Computed values

| Formula | Space group | System | measured | Method | Remark | Electron effective mass [electron masses] |
|---|---|---|---|---|---|---|
| TiO2 | No. 227 | under biaxial strain of -1.2% in the (001) plane | unstrained TiO2 (anatase, I41/amd): electron mass = 1 m_e (single crystal) | LAK | - | 1.02 |
| LaScSi2O7 | C2 | - | - | vdW-DF-cx | - | 2.06 |
| 14H-SiC | - | under biaxial strain of +1.5% in the (10-10) plane | unstrained SiC (alpha, wurtzite, P63mc): electron mass = 0.6 m_e (300 K) | PBE | - | 0.46 |
| HgCd2MgSe4 | No. 8 | - | - | GLLB-SC | - | 0.12 |
| Al2GaIn2P5 | No. 160 | - | - | r2SCAN | - | 0.16 |
| Cs2NaGaCl6 | P4/mmm | - | - | PBEsol | - | 0.61 |
| Al3Ga3P2As4 | No. 156 | - | - | optB88-vdW | - | 0.10 |
| WO3 | No. 63 | under uniaxial strain of +3.6% in the [001] direction, other dimensions fixed | unstrained WO3 (P21/c): electron mass = 0.9 m_e (298 K, approximate value) | r2SCAN | - | 0.35 |
| smithsonite (ZnCO3) | No. 167 | under biaxial strain of +0.5% in the (0001) plane | - | WC | - | 0.70 |
| PbZnS2 | P63mc | on the lattice of PbZnSe2 | - | r²SCAN+rVV10 | - | 0.38 |
| AuLiCl2 | No. 166 | with the lattice vectors of LiAgCl2 | - | PBE+D3 | - | 0.35 |
| Al5P4As | No. 160 | - | - | LDA | - | 0.32 |
| LiPF4 | No. 215 | - | - | rSCAN | - | 2.04 |
| SnGe2O6 | C2 | -2.4% biaxial strain in the (001) plane | - | r2SCAN | - | 0.39 |
| Ge3Si3N8 | No. 6 | (010) biaxial strain, ε_∥ = +1.6%, ε_⊥ = 0 | - | PBEsol | - | 0.35 |
| LiAsF4 | No. 12 | - | - | PBE+D3(BJ) | doubtful | 1.27 |